CdGa4O7 in C2/c, neutral O interstitial, 24-atom cell, from the pure elements by DFT-PBEsol => defect formation energy 1.62 eV
BaGa3Al4 in No. 123, neutral V_Ga center (8-fold site), 32-atom cell, from the pure elements by r2SCAN+SOC (remark: doubtful: it includes the strain energy of another functional's geometry) => defect formation energy 0.68 eV
Ag3AsO4 in No. 2, neutral V_Ag center (site 1 of 4), 32-atom cell, from the pure elements by hybrid DFT (HSE06) (remark: doubtful: it includes the strain energy of another functional's geometry) => defect formation energy 1.26 eV
SnGe2STe2 in No. 156, neutral Te_S center, 24-atom cell, from the pure elements by DFT-PBEsol => defect formation energy 0.54 eV
La2CuZn4Al3 in No. 115, neutral La_Zn center (site 3 of 3), 30-atom cell, from the pure elements by vdW-DF2 (remark: doubtful: it includes the strain energy of another functional's geometry) => defect formation energy 2.40 eV
TaWS3Se, neutral V_S center (site 2 of 3) in a sheet, 36-atom cell, from the pure elements by MACE-MPA-0 (machine-learned potential) => defect formation energy 2.76 eV
Na2LiScCl6 in R3, neutral Sc-on-Na antisite (site 2 of 2), 40-atom cell, from the pure elements by hybrid DFT (HSE06) (remark: doubtful: it includes the strain energy of another functional's geometry) => defect formation energy 1.50 eV
ZrSnPt3Se10 in No. 156, neutral V_Pt center (site 2 of 3), 45-atom cell, from the pure elements by rVV10 => defect formation energy 3.30 eV